First-principles data

Within PBE0-D3(BJ)//ωB97X-D3(BJ), the gas-phase ion-pair formation e⁻ + LaEtCl2 → LaCl2⁺ + C2H5⁻ + e⁻ (remark: not checked against measurements) is found to have a thermochemical threshold Eth(0 K) of 8.96 eV.